At the MACE-MPA-0 (machine-learned potential) level, In2SbSe (space group P4/mmm, no. 123) (remark: without LO-TO splitting) shows a top zone-centre optical mode of 117 1/cm.

At the PBEsol level, Y4ScCu5 (space group P4/mmm) (remark: without LO-TO splitting) shows a top zone-centre optical mode of 222 1/cm.

According to PET-OMat-S (machine-learned potential), BaCaNi (space group P2_1/m, no. 11) (remark: without LO-TO splitting) has a top zone-centre optical mode of 179 1/cm.

At the PET-MAD-S 1.6 (machine-learned potential) level, HfGaAl (space group P4/nmm, no. 129) (remark: without LO-TO splitting) shows a top zone-centre optical mode of 339 1/cm.

At the PBEsol level, Co2Pt6Ni (space group Fmmm) (remark: without LO-TO splitting) shows a top zone-centre optical mode of 254 1/cm.

According to PBEsol, RbTl2F7 (space group Cmmm) (remark: without LO-TO splitting) has a top zone-centre optical mode of 474 1/cm.

According to EAM (force field), Fe8Al3 (space group R-3m, no. 166) (remark: without LO-TO splitting) has a top zone-centre optical mode of 353 1/cm.

According to MACE-MPA-0 (machine-learned potential), PdCuZnAl (space group P4mm, no. 99) (remark: without LO-TO splitting) has a top zone-centre optical mode of 278 1/cm.

At the PET-MAD-S 1.6 (machine-learned potential) level, TaNb4 (space group I4/m, no. 87) (remark: without LO-TO splitting) shows a top zone-centre optical mode of 172 1/cm.

At the PBEsol level, MgPt5Al2 (space group I4/mmm, no. 139) (remark: without LO-TO splitting) shows a top zone-centre optical mode of 362 1/cm.

According to PBEsol, ZrTiNi2Ge2 (space group R3m, no. 160) (remark: without LO-TO splitting) has a top zone-centre optical mode of 292 1/cm.

According to PBEsol, Fe7Co (space group P-6m2, no. 187) (remark: without LO-TO splitting) has a top zone-centre optical mode of 343 1/cm.

According to PBEsol, TaNbCo (space group Fmmm) (remark: without LO-TO splitting) has a top zone-centre optical mode of 327 1/cm.

At the PET-OMAD-S (machine-learned potential) level, CdSn4Te5 (space group I4/m, no. 87) (remark: without LO-TO splitting) shows a top zone-centre optical mode of 111 1/cm.

At the PET-OMAD-S (machine-learned potential) level, Zr4GeC2S (space group P-6m2) (remark: without LO-TO splitting) shows a top zone-centre optical mode of 580 1/cm.

According to MACE-MPA-0 (machine-learned potential), Pt4NiAg (space group P4/mmm, no. 123) (remark: without LO-TO splitting) has a top zone-centre optical mode of 224 1/cm.

At the PET-OMat-S (machine-learned potential) level, SrFeO6I (space group P312, no. 149) (remark: not the ground state; without LO-TO splitting) shows a top zone-centre optical mode of 663 1/cm.

According to PBEsol, Ru4Co (space group R-3m, no. 166) (remark: without LO-TO splitting) has a top zone-centre optical mode of 244 1/cm.

According to PBEsol, FeIr2Ni8 (space group C2/m) (remark: without LO-TO splitting) has a top zone-centre optical mode of 272 1/cm.

According to SevenNet-l3i5+D3(BJ) (machine-learned potential), LaScO3 (lanthanum scandate) (space group P2_1/m, no. 11) (remark: without LO-TO splitting) has a top zone-centre optical mode of 597 1/cm.

At the PBEsol level, PbGeTeO6 (space group P312) (remark: without LO-TO splitting) shows a top zone-centre optical mode of 673 1/cm.

According to PET-MAD-S 1.6 (machine-learned potential), Hf2Pd2Au (space group Cmcm, no. 63) (remark: doubtful; without LO-TO splitting) has a top zone-centre optical mode of 166 1/cm.

At the PET-MAD-S 1.6+D3(BJ) (machine-learned potential) level, CsMgTlCl6 (space group P312) (remark: without LO-TO splitting) shows a top zone-centre optical mode of 296 1/cm.

According to MACE-MPA-0 (machine-learned potential), Ti2Fe3Pt4 (space group C2/m, no. 12) (remark: without LO-TO splitting) has a top zone-centre optical mode of 223 1/cm.

At the PBEsol level, RuGeSi (space group P4/nmm, no. 129) (remark: without LO-TO splitting) shows a top zone-centre optical mode of 451 1/cm.

At the PET-OMAD-S (machine-learned potential) level, ZnIn8 (space group I4/mmm, no. 139) (remark: without LO-TO splitting) shows a top zone-centre optical mode of 105 1/cm.

According to MACE-MPA-0 (machine-learned potential), BaIrNiCu (space group R3m, no. 160) (remark: without LO-TO splitting) has a top zone-centre optical mode of 227 1/cm.

According to MACE-MPA-0 (machine-learned potential), VFe2Pd6 (space group Fmmm, no. 69) (remark: without LO-TO splitting) has a top zone-centre optical mode of 237 1/cm.

According to r2SCAN, Sc4HfN4 (space group R-3m) (remark: without LO-TO splitting) has a top zone-centre optical mode of 577 1/cm.

At the PET-OMat-S (machine-learned potential) level, NiCu2Al3 (space group P4/mmm, no. 123) (remark: without LO-TO splitting) shows a top zone-centre optical mode of 347 1/cm.

According to EAM (force field), TaCo2Al5 (space group I4/mmm, no. 139) (remark: doubtful: it relaxed to a cell whose proportions differ from the given one's by over 8%; without LO-TO splitting) has a top zone-centre optical mode of 303 1/cm.

At the PET-OMAD-S (machine-learned potential) level, NbRu5Si4 (space group P4/mmm, no. 123) (remark: without LO-TO splitting) shows a top zone-centre optical mode of 443 1/cm.